{"formula": "Cu", "sg": "Fm-3m", "case": "cleavage through a sheet of Sn on Cu sites in the (111) plane, 9.04 Sn per nm² or 1 per 2 primitive cells of the plane, neutral cell, cut between atomic planes 2.06 Å apart", "xc": "RPBE on rescaled r2SCAN geometries", "remark": "not checked against measurements; the guests by themselves already part the crystal", "change in the rigid work of separation per Sn atom (from the pure crystal's) [eV]": -1.00, "peak traction (in rigid separation, estimated at r2SCAN's peak opening) [GPa]": 6.77, "relative change in the peak traction (from the pure crystal's, estimated at r2SCAN's peak opening) [%]": -60.9}